Computed values

At the r2SCANh level, ZnAl₂O₄ spinel [Fd3̄m] ((111) in-plane biaxial strain of +3.6%) shows a calculated Eg of 4.92 eV.
At the PBEsol+SOC level, CuS₂O₇ [P1̄] (at 9 GPa) shows a maximum local spin moment of 0.672 μ_B and a largest magnitude of the atomic orbital moment μL of 0.082 μ_B.
At the optB88-vdW level, W3MoSe6Te2 [Pmm2] (+6.75% shear strain between [010] and [001]) shows a harmonic average of the effective mass of holes over crystal directions of 1.067 m₀.
According to GGA-PBEsol, CuTa₃Nb₂Ru₆ [P4mm] has a cell volume per atom of 15.1 A^3/atom.
According to GW (G₀W₀@PBEsol), Bi₁₂HfO₂₀ [I23] has a calculated Eg of 3.13 eV.
According to mBEEF, LaGa₂ [Fd3̄m] has a calculated Eg of 0.00 eV. In the lab, LaGa2 (P6/mmm) shows a band gap of 0 eV (a metal, no gap).
According to PBEsol+D3, Cs₃KRb₂Te₆ [Imm2] has a harmonic average of the effective mass of holes over crystal directions of 1.166 m₀.
According to r2SCAN+D3(BJ), AsAl₄B₃N₈ [P3m1] has a harmonic average of the effective mass of holes over crystal directions of 3.529 m₀.
At the GGA-PBEsol level, LaZn₂SbAs [P4/nmm] shows a cell volume per atom of 21.9 A^3/atom.
According to HSE06 hybrid DFT, ordered In₀.₇₅Ga₀.₂₅P₀.₂₅As₀.₇₅ [P3m1] has a calculated Eg of 0.58 eV.
According to MACE-MPA-0 (machine-learned potential), MnFe₄PdPt₂ [Pmmm] has a bulk modulus of 160 GPa.
At the WC level, Hf₂AlO [P6₃/mmc] shows a bulk modulus of 159 GPa.
According to PET-OMAD-S (machine-learned potential), MgCdZnHgTe4 [Pmm2] has a lowest zone-center optical phonon frequency (negative if imaginary) of 23.72 cm⁻¹.
According to r2SCAN+SOC, Mg₇P₃ [P6₃mc] has a near-Fermi-level density of states (DOS, window half-width ≈ 0.4 eV) of 0.294 states/eV per atom.
At the PET-OMAD-S (machine-learned potential) level, Au₄B [R3̄m] shows a single-crystal elastic constant C44 of 27.44 GPa, a Poisson's ratio (Voigt–Reuss–Hill average) of 0.425, a polycrystalline longitudinal sound velocity of 3.281 km s⁻¹, a vt (polycrystal) of 1.184 km s⁻¹ and a ΘD (elastic) of 160.0 K.
According to PET-OMat-S (machine-learned potential), TiMoFe2As4 [Pm] has a formation energy per atom of -0.32 eV/atom.
At the optB86b-vdW level, CoMn₂TaO₆ [P1] shows a magnetic moment per atom of 0.20 μB/atom.
According to rMS-RPBEl, AgMnS₂ [P6₃/mmc] has a reflectance (589 nm) of 38.39 %, a refractive index at a wavelength of 589 nm of 3.481, an Im(ñ) at 589 nm of 1.588, a refractive index at a wavelength of 193 nm of 1.310 and an Im(ñ) at 193 nm of 1.337.
According to SCAN, TiRhCoCu [F-43m] (remark: doubtful: it includes the strain energy of another functional's geometry) has a formation energy per atom of -0.38 eV/atom.
According to rVV10, Pb₃CdSSe₃ [Imm2] (+2% uniaxial deformation along [100]) has a cell volume per atom of 28.4 A^3/atom.
At the r2SCAN meta-GGA level, MgLi₂SiS₄ [I4̄2m] shows a cell volume per atom of 19.9 A^3/atom.
According to GGA-PBEsol, ilmenite-type LiNbO₃ (+1.5% uniaxial deformation along [11̄00]) (remark: doubtful) has an electron effective mass m* of 2.35 m₀.
According to HSE06+D3(BJ), C₁₄H₈CuP₆O₂ [P1̄] (at 3 GPa) has a calculated Eg of 0.00 eV.
At the r2SCAN meta-GGA level, Ta6CrMo5 [Immm] (+1.5% biaxial strain in the (010) plane) shows a calculated Eg of 0.00 eV.
At the HSE06 hybrid DFT level, Nb₂Co₂Al [Immm] shows a cell volume per atom of 14.1 A^3/atom.
At the SevenNet-0 (machine-learned potential) level, AuAg₂Sn₃ [P6₃/mmc] shows a single-crystal elastic constant C11 of 71.60 GPa, a single-crystal elastic constant C12 of 72.92 GPa, a single-crystal elastic constant C13 of 61.75 GPa, a single-crystal elastic constant C33 of 107.7 GPa and a single-crystal elastic constant C44 of 16.78 GPa.
According to HSE06 hybrid DFT, Zr2S [P63/mmc] has a cell volume per atom of 20.1 A^3/atom.
According to HSE06 hybrid DFT, AuPb [P6₃/mmc] (same cell size and shape as AuSn) has a single-crystal elastic constant C13 of 89.80 GPa, a single-crystal elastic constant C33 of 172.4 GPa, a single-crystal elastic constant C44 of 39.94 GPa and a Poisson's ratio (Voigt–Reuss–Hill average) of 0.425.
At the MACE-MPA-0 (machine-learned potential) level, TmAgSe₂ [P4̄2₁m] (remark: without LO-TO splitting) shows a highest optical phonon frequency at Γ of 184 cm⁻¹.
At the r2SCAN+rVV10 level, Y5NiSe4 [I4/m] shows a near-Fermi-level density of states (DOS, window half-width ≈ 0.2 eV) of 0.650 states/eV per atom.
At the SevenNet-l3i5+D3(BJ) (machine-learned potential) level, Na3SbTe4 [I-43m] shows a formation energy per atom of -0.56 eV/atom.
According to MACE-MPA-0 (machine-learned potential), KLaSn₂O₆ [I4̄2m] ((001) in-plane biaxial strain of +2%) has a cell volume per atom of 14.0 A^3/atom.